Computed values

RPBE//rev-vdW-DF2 run on reaction cyclo[CH2CHCHCHCHCH]* → C6H6* + H* on Rh(111) precovered with 7.9 CO per nm², lateral cell area: 1.01 nm² (remark: not checked against measurements) finished: ΔEr (each adsorbed species calculated separately) = -0.49 eV